Simulation summary

Task: estimate the HSE06 result for Mn3Pb (Pm-3m, no. 221) (remark: not the ground state).
Answer: D(E) averaged from about 0.2 eV below to about 0.2 eV above EF 0.532 states/eV per atom, spin polarisation near the Fermi level -54.01 % and highest spin moment of any atom 4.535 Bohr magnetons

Q: What does LDA give for ZrZnSn2 (P4/mmm)?
A: The D(E) averaged from about 0.2 eV below to about 0.2 eV above EF is 0.564 states/eV per atom and the mean Fermi velocity ⟨vF⟩ is 6.606 10⁵ m/s.

Q: What does r2SCAN give for TaTiCN (P-6m2) (on the lattice of TaWCN)?
A: The D(E) averaged from about 0.2 eV below to about 0.2 eV above EF is 0.688 states/eV per atom.

Q: What does HISS give for Mo4W5 (I4/mmm, no. 139) ((100) biaxial strain, ε = -1%)?
A: The D(E) averaged from about 0.2 eV below to about 0.2 eV above EF is 0.316 states/eV per atom, the strain-induced change in total energy is 6.951 meV per atom and the avg. in-plane stress (+ = tension) is -7.109 GPa.

Task: estimate the HSE06 result for C2InNb4O (P-6m2, no. 187).
Answer: D(E) averaged from about 0.2 eV below to about 0.2 eV above EF 0.301 states/eV per atom

Q: What does rVV10 give for MoSSe3Ti (P3m1, no. 156) ((0001) biaxial strain, ε = +1.6%)?
A: The D(E) averaged from about 0.2 eV below to about 0.2 eV above EF is 0.459 states/eV per atom, the strain-induced change in total energy is 6.103 meV per atom and the avg. in-plane stress (+ = tension) is 2.725 GPa.

Task: estimate the r²SCAN+rVV10 result for Cr3MnTa2 (R-3m, no. 166) (using the Ta2V3Mn cell parameters).
Answer: D(E) averaged from about 0.2 eV below to about 0.2 eV above EF 1.450 states/eV per atom

Q: What does TM give for BaCu2Ni3 (P6/mmm, no. 191)?
A: The D(E) averaged from about 0.2 eV below to about 0.2 eV above EF is 0.843 states/eV per atom.

Task: estimate the LDA result for GaZr3 (Pm-3n, no. 223).
Answer: D(E) averaged from about 0.2 eV below to about 0.2 eV above EF 1.159 states/eV per atom

Task: estimate the r2SCAN result for AlY2 (I4/mcm, no. 140) (using the Y2Ga cell parameters).
Answer: D(E) averaged from about 0.2 eV below to about 0.2 eV above EF 1.279 states/eV per atom, direction-averaged ωp 3.179 eV, in-plane Drude plasma frequency 2.682 eV, free-carrier plasma energy in the c direction 3.992 eV, directionally averaged resistivity–mean free path product 15.55 10⁻¹⁶ Ω m² and bulk resistivity × MFP, basal plane 17.59 10⁻¹⁶ Ω m²

Q: What does sX-LDA give for BiIn4Sb3 (I4mm, no. 107) (at 1.5 GPa)?
A: The D(E) averaged from about 0.2 eV below to about 0.2 eV above EF is 0.231 states/eV per atom.

Q: What does optB88-vdW give for La2Pd2Sn (Immm, no. 71)?
A: The D(E) averaged from about 0.2 eV below to about 0.2 eV above EF is 0.414 states/eV per atom.

Q: What does HSE06 give for C4HfMoSi2 (P3m1, no. 156) ((0001) biaxial strain, ε = +1%) (remark: doubtful: the average over energy may be far from the value at the Fermi level itself, and can even change the other way)?
A: The D(E) averaged from about 0.2 eV below to about 0.2 eV above EF is 0.253 states/eV per atom.

Task: estimate the LDA (VWN) result for Mn3Nb2V (P4/mmm, no. 123) (using the TaNb2Mn3 cell parameters).
Answer: D(E) averaged from about 0.2 eV below to about 0.2 eV above EF 0.429 states/eV per atom

Q: What does AM05 give for HfRu3Zr2 (P4/mmm, no. 123) (-4.5% [001] uniaxial strain)?
A: The D(E) averaged from about 0.2 eV below to about 0.2 eV above EF is 0.328 states/eV per atom, the strain-induced change in total energy is 36.74 meV per atom and the uniaxial stress σ (positive in tension) is -16.13 GPa.

Task: estimate the LDA result for Pt2CuZn (Pmmm).
Answer: D(E) averaged from about 0.2 eV below to about 0.2 eV above EF 0.356 states/eV per atom and mean Fermi velocity ⟨vF⟩ 7.050 10⁵ m/s

Task: estimate the LDA result for CuAl2-type AgIn2.
Answer: D(E) averaged from about 0.2 eV below to about 0.2 eV above EF 0.382 states/eV per atom

Q: What does SOGGA give for WCoP (P-62m)?
A: The D(E) averaged from about 0.2 eV below to about 0.2 eV above EF is 0.662 states/eV per atom.

Q: What does HSE06 give for TiCoNiAl (Pmmm)?
A: The D(E) averaged from about 0.2 eV below to about 0.2 eV above EF is 0.463 states/eV per atom and the mean Fermi velocity ⟨vF⟩ is 4.682 10⁵ m/s.

Task: estimate the BEEF-vdW result for AgO2Sr (P4/mmm, no. 123) (+0.8% [001] uniaxial strain).
Answer: D(E) averaged from about 0.2 eV below to about 0.2 eV above EF 0.171 states/eV per atom, mean Fermi velocity ⟨vF⟩ 7.668 10⁵ m/s, strain-induced change in total energy 0.297 meV per atom and uniaxial stress σ (positive in tension) 0.965 GPa

Q: What does HSE06 give for IrRu2Si3 (P4/mmm, no. 123)?
A: The D(E) averaged from about 0.2 eV below to about 0.2 eV above EF is 0.310 states/eV per atom, the C11 is 243.5 GPa, the C12 is 436.5 GPa, the C13 is 184.6 GPa, the C33 is 470.5 GPa and the C44 is 101.0 GPa.

Q: What does r²SCAN+SOC give for AlGa2Zr (P4/mmm, no. 123)?
A: The D(E) averaged from about 0.2 eV below to about 0.2 eV above EF is 0.420 states/eV per atom and the mean Fermi velocity ⟨vF⟩ is 7.520 10⁵ m/s.

Task: estimate the PBEsol result for Au5SiP (P4/mmm).
Answer: D(E) averaged from about 0.2 eV below to about 0.2 eV above EF 0.288 states/eV per atom

Task: estimate the r²SCAN+SOC result for GaV (Cmcm, no. 63) ((001) biaxial strain, ε = -0.75%).
Answer: D(E) averaged from about 0.2 eV below to about 0.2 eV above EF 0.457 states/eV per atom, mean Fermi velocity ⟨vF⟩ 2.986 10⁵ m/s, strain-induced change in total energy 1.085 meV per atom and avg. in-plane stress (+ = tension) -1.758 GPa